Calculations on the etch step (*O)3Si(OH) + H2O(g) + H2O(g) → (*O)2Si(OH)2 + *OH + H2O(g) (H2O breaking the Si-O back bond, with a second H2O as the proton's relay) on amorphous SiO2 surface with 1.4 free OH/nm² (Si site, reactant r(Si-O) = 1.62, 1.64, 1.64, 1.66 Å, rupture of the 1.66 Å bond, A_cell = 1.45 nm²) with r²SCAN+rVV10 (remark: one patch of a glass that a learned potential made; one site of one small amorphous model; the surface is metastable, as it has a lower form) yield a computed initial thin-slab band gap including surface states of 5.78 eV, a computed E_g of the thin slab at the TS, surface states included of 5.33 eV and a computed HOMO–LUMO gap of the thin slab after the step (including surface states, any gaseous product removed) of 5.78 eV.

Calculations on the etch step (*Ge)GeH3 + *Ge-H → *Ge + *Ge + GeH4(g) (GeH4 leaving, with a neighbour's H; once the site has reacted with 2 H2) on (100) surface of Si0.5Ge0.5 in the 2×1 reconstruction with one H at each end of every dimer (simulation box with 1.22 nm² in-plane area) with HSE06-D3(BJ)//r²SCAN+rVV10 (remark: its k-points omit Γ, so the gap may be too wide; may include the relief of strain in an etched pit; one random arrangement of the alloy) yield a computed HOMO–LUMO gap of the thin slab after the step (including surface states, any gaseous product removed) of 0.98 eV, a position of the slab's highest occupied electronic level after the step and loss of any gaseous product (vacuum level set to zero) of -5.34 eV and a slab LUMO energy vs. vacuum after reaction, with any gas-phase product removed of -4.36 eV.

Calculations on the reaction O-H* + GaMe3 → O-GaMe2* + CH4 (first ligand exchange) on hydroxylated monoclinic HfO2 (-111) with terminal and bridging OH densities of 2.3 and 2.3 nm⁻² respectively (simulation box cross-sectional area: 1.31 nm2) with r²SCAN+rVV10 yield a computed band gap of the thin slab before the reaction step (surface states included) of 4.84 eV.

Calculations on the etch step (*Ge)GeBr3 → *GeBr + GeBr2(g) (GeBr2 leaving; once the site has reacted with 2 HBr) on (2×1) Ge(100) with one hydrogen atom chemisorbed on each atom of the surface dimers (simulation box with 1.28 nm² in-plane area) with HSE06-D3(BJ)//r²SCAN+rVV10 (remark: its k-points omit Γ, so the gap may be too wide; may include the relief of strain in an etched pit) yield a computed HOMO–LUMO gap of the thin slab after the step (including surface states, any gaseous product removed) of 1.86 eV, a position of the slab's highest occupied electronic level after the step and loss of any gaseous product (vacuum level set to zero) of -5.33 eV and a slab LUMO energy vs. vacuum after reaction, with any gas-phase product removed of -3.47 eV.

Calculations on the etch step CHF3(g) → CF2 (near the surface, with no covalent bond to it) + F (on 1 C) + H (on 1 C) (CHF3 breaking its C-F bond) on bare diamond(100), with symmetric dimers (2×1) (1.01 nm² cell) with HSE06-D3(BJ)//r²SCAN+rVV10 (remark: its k-points omit Γ, so the gap may be too wide; r2SCAN+rVV10's magnetism here may be an artefact) yield a computed initial thin-slab band gap including surface states of 2.64 eV, an E_HOMO (slab, before reaction, vs. vacuum) of -6.36 eV, an E_LUMO (slab, before reaction, vs. vacuum) of -3.73 eV and a computed post-reaction thin-slab bandgap (products adsorbed, surface states included) of 2.69 eV.

With HSE06-D3(BJ)//r²SCAN+rVV10, we obtain for the etch step (*N)3Si(NH2) + HF(g) + H2O(g) → (*N)2SiF(NH2) + *NH + H2O(g) (HF breaking the Si-N back bond, with H2O as the proton's relay) on β-Si3N4(10-10) with 4.5 NH2 and 4.5 NH per nm² (1.32 nm² cell) a computed initial thin-slab band gap including surface states of 4.68 eV, an E_HOMO (slab, before reaction, vs. vacuum) of -5.51 eV, an E_LUMO (slab, before reaction, vs. vacuum) of -0.84 eV, a computed HOMO–LUMO gap of the thin slab after the step (including surface states, any gaseous product removed) of 4.84 eV, a position of the slab's highest occupied electronic level after the step and loss of any gaseous product (vacuum level set to zero) of -5.66 eV and a slab LUMO energy vs. vacuum after reaction, with any gas-phase product removed of -0.82 eV.

Calculations on the etch step SOCl2(g) → Cl (on 3 Y) + SOCl (on 1 O and 1 Y) (SOCl2 breaking its S-Cl bond) on pristine (111) facet of bixbyite-phase Y2O3 (simulation box with 1.94 nm² in-plane area) with HSE06-D3(BJ)//r²SCAN+rVV10 yield a computed initial thin-slab band gap including surface states of 4.36 eV, an E_HOMO (slab, before reaction, vs. vacuum) of -6.37 eV, an E_LUMO (slab, before reaction, vs. vacuum) of -2.01 eV and a computed post-reaction thin-slab bandgap (products adsorbed, surface states included) of 4.38 eV.

With r²SCAN+rVV10, we obtain for the reaction O-InEt2* + H2O → O-InEt(OH)* + C2H6 (co-reactant's ligand exchange; following O-H* + InEt3 → O-InEt2* + C2H6; the grafted In is bonded to two O of the surface) on a-InGaZnO4 (6.9 OH/nm²) (simulation box cross-sectional area: 1.16 nm2) (remark: one patch of a glass that a learned potential made; other bonds change too) a computed thin-slab E_g at the TS including surface states of 2.07 eV and a computed HOMO–LUMO gap of the thin slab after reaction (including surface states, any gaseous by-product removed) of 1.98 eV.

With HSE06-D3(BJ)//r²SCAN+rVV10, we obtain for the etch step *InBr2 + HBr(g) → *InBr2-Br + H (on 1 Br), where Br is shared with In (HBr splitting its H-Br bond; once the site has reacted with 2 HBr) on pristine (111) facet of bixbyite-phase In2O3 (simulation box with 1.78 nm² in-plane area) (remark: the reference surface relaxed to a lower form; the site starts with other ligands than the equation's) a computed initial thin-slab band gap including surface states of 2.36 eV, an E_HOMO (slab, before reaction, vs. vacuum) of -7.08 eV, an E_LUMO (slab, before reaction, vs. vacuum) of -4.72 eV and a computed E_g of the thin slab at the TS, surface states included of 2.37 eV.

With HSE06-D3(BJ)//r²SCAN+rVV10, we obtain for the reaction GeH3SiH3(g) → GeH2SiH3* + H* (dissociative adsorption) at neighbouring atoms of two dimers in one row (bare Si and bare Si) on clean Si(001)-2×1 (2.36 nm² cell) (remark: its k-points omit Γ, so the gap may be too wide) a computed band gap of the thin slab before the reaction step (surface states included) of 0.94 eV, a pre-reaction HOMO level of the slab relative to E_vac of -5.50 eV, a pre-reaction slab LUMO (vs. vacuum) of -4.56 eV, a computed thin-slab E_g at the TS including surface states of 0.97 eV and a computed electronic gap of the thin slab model with its surface states after reaction and before any product desorbs of 0.84 eV.

Calculations on the reaction GaMe3 → GaMe2* + Me* (dissociative adsorption) on bare (-111) surface of monoclinic ZrO2 (simulation box cross-sectional area: 1.33 nm2) with r²SCAN+rVV10 yield a computed band gap of the thin slab before the reaction step (surface states included) of 4.16 eV and a computed electronic gap of the thin slab model with its surface states after reaction and before any product desorbs of 2.79 eV.

With HSE06-D3(BJ)//r²SCAN+rVV10, we obtain for a neutral Sb atom on Si's site in H-saturated Si(001)-(2×1) surface (simulation box cross-sectional area: 2.36 nm2) (remark: its k-points omit Γ, so the gap may be too wide) a computed gap of the thin slab with its surface states (with Sb in the top atomic layer, without that site's H) of 1.78 eV, a highest occupied level of the slab (with Sb in the top atomic layer, without that site's H, relative to vacuum) of -5.26 eV and a lowest unoccupied level of the slab (with Sb in the top atomic layer, without that site's H, relative to vacuum) of -3.48 eV.